DFT results

At the HSE06 level, a (100) slab of orthorhombic AsBa₄Br₅ (space group Immm, orthorhombic) (t_film = 4.9 Å) shows a theoretical band gap of 2.30 eV.
At the vdW-DF3-opt2 level, a sheet of Nb₂S₄Se₂W shows an electronic density of states near the Fermi level (within about 0.4 eV) of 0.631 states/eV per atom.
At the optPBE-vdW level, a (100) slab of monoclinic NbPd₂Pt₄ (space group C2/m, monoclinic) (t_film = 8.7 Å) shows an electron work function of 5.05 eV.
According to HSE06, a (101̄0) slab of rhombohedral BaGa₂Ni (space group R3̄m, rhombohedral) (t_film = 6.0 Å) (remark: doubtful) has an electronic density of states near the Fermi level (within about 0.2 eV) of 0.508 states/eV per atom.
At the HSE06 level, a (100) slab of tetragonal Br₂Cl₄PdTl₂ (space group I4/mmm, tetragonal) (t_film = 10.4 Å) shows a theoretical direct band gap of 2.002 eV.
At the PBEsol level, tetragonal AlCu₃Ni₄ (space group I4/mmm, tetragonal) (remark: without LO-TO splitting) shows a top zone-centre optical mode of 333 cm⁻¹.
According to HSE06, a (101̄0) slab of hexagonal Au₃Cu₂Zn₃ (space group P6̄2m, hexagonal) (t_film = 18.1 Å) has a theoretical band gap of 0.00 eV.
At the r²SCAN+D3(BJ) level, tetragonal As₅In₆Sb (space group P4̄m2, tetragonal) shows a heat of formation of -0.33 eV per atom.
At the r2SCAN level, cubic Ga₁₂Gd₄Pd (space group Im3̄m, cubic) (remark: doubtful) shows a degree of spin polarisation around EF of -10.57 %.
At the vdW-DF-cx level, a (112̄0) slab of rhombohedral La₂SbSe (space group R3̄m, rhombohedral) (t_film = 8.9 Å) shows an electron work function of 2.92 eV.
At the r²SCAN+rVV10+SOC level, a (101) slab of tetragonal lanthanum niobate (space group I4₁/a, tetragonal) (t_film = 14.6 Å) (remark: doubtful: it includes the strain energy of another functional's geometry) shows a surface energy σ of 1.23 J/m².
At the rev-vdW-DF2 level, Ge at the Ga position in orthorhombic Al₄AsGa₂Sb₅ (space group Pmm2, orthorhombic) (1 out of 8) (remark: doubtful) shows a net spin magnetic moment per cell of 0.251 μ_B and a maximum atom-resolved spin moment of 0.028 μ_B.
At the PBEsol level, Mo substituting for Ge in half-Heusler TiPtGe (space group F-43m) (1 in 8) shows a substitutional energy of 4.51 eV.
At the PBEsol level, a (100) slab of tetragonal Cu₂MgS₄Si (space group I4̄2m, tetragonal) (t_film = 8.1 Å) shows a surface energy σ of 1.06 J/m².
At the PBEsol level, Ru3RhAl4 (space group I4/mmm) shows an electronic density of states near the Fermi level (within about 0.4 eV) of 0.610 states/eV per atom.
At the PBEsol level, a (101̄0) slab of trigonal MgO₆Sc₂Sn (space group P3̄m1, trigonal) (t_film = 5.8 Å) shows a surface energy σ of 0.85 J/m².
At the LDA level, S at the Br position in monoclinic Br₂Se₂Zr (space group C2/m, monoclinic) (1 out of 12) shows a net spin magnetic moment per cell of 0.962 μ_B and a maximum atom-resolved spin moment of 0.303 μ_B.
At the vdW-DF-C09 level, a (100) film of TaRuRhGe (about 8 Å thick, with Ir for the outermost Rh) shows an electronic density of states near the Fermi level (within about 0.2 eV) of 0.614 states/eV per atom.
At the PET-OMat-S (machine-learned potential) level, a (100) slab of tetragonal GePrRu (space group P4/nmm, tetragonal) (t_film = 4.2 Å) shows a surface energy σ of 1.22 J/m².
According to r2SCAN, orthorhombic ordered TaPtSi₀.₅Ge₀.₅ (space group Pmn2₁, orthorhombic) has a density of 15.22 g/cm^3, a nearest-neighbor distance averaged over all atoms of 2.492 Å, a lattice parameter a of 3.833 Å, a lattice constant b of 6.483 Å, a lattice parameter c of 7.490 Å and a mean Si–neighbor distance (9 nearest neighbors) of 2.607 Å.
At the r²SCAN+SOC level, a (112̄0) slab of trigonal CNNb₂ (space group P3m1, trigonal) (t_film = 4.6 Å) (remark: doubtful: it includes the strain energy of another functional's geometry) shows a surface energy σ of 2.81 J/m².
According to PBEsol, W at the Co position in delafossite CoO₂Pd (space group R3̄m, rhombohedral) (25% W-doped) has an electronic density of states near the Fermi level (within about 0.4 eV) of 0.626 states/eV per atom.
At the r2SCAN level, La5Zn4Al (space group P4/mmm) shows an electronic density of states near the Fermi level (within about 0.2 eV) of 1.020 states/eV per atom.
At the PBEsol level, neutral antisite In on the Ti sublattice (site 4 of 4) in orthorhombic BiInTi₆ (space group Amm2, orthorhombic) (32-atom supercell, elemental reference states) shows a ΔEf of 0.29 eV.
According to r²SCAN+SOC, the (11-20) surface of KIrS2 (space group R3m) (5.5 Å film) has an ionization energy of 3.51 eV.
According to LDA, Ge substituting for Ta in beta-Li3TaO4 (space group C2/c) (1 in 4) (remark: doubtful: it includes the strain energy of another functional's geometry) has a substitutional energy of 7.38 eV.
According to LDA, tetragonal Pb₄S₅Sn (space group I4/m, tetragonal) (remark: doubtful: it includes the strain energy of another functional's geometry) has a heat of formation of -0.56 eV per atom.
At the HSE06 level, a neutral S vacancy (next to 2 Mo and 1 W) in a sheet of WMoS2Te2 (36-atom cell) shows a thickness d from the bottommost to the topmost atom of 3.399 Å, a mean outward relaxation of the nearest neighbours around the defect of -0.005 Å and a maximum change in position of a host atom of 0.073 Å.
At the PBEsol+SOC level, a (100) slab of tetragonal Pd₂PuSi₂ (space group I4/mmm, tetragonal) (t_film = 8.1 Å) (remark: not the ground state) shows a surface energy σ of 1.72 J/m².
At the vdW-DF level, Sn2O3 (space group R-3) shows a heat of formation of -1.56 eV per atom.
At the SOGGA level, B2 ErZn (space group Pm3̄m, cubic) shows a magnetic moment of 1.20 μ_B/atom.
At the PBEsol level, a (100) slab of tetragonal Na₂Se₄SiZn (space group I4̄, tetragonal) (t_film = 6.7 Å) shows a nearest-neighbor distance averaged over all atoms of 2.447 Å, a slab thickness d between the centres of the outermost atoms of 5.755 Å and a shortest interatomic distance d_min of 2.206 Å.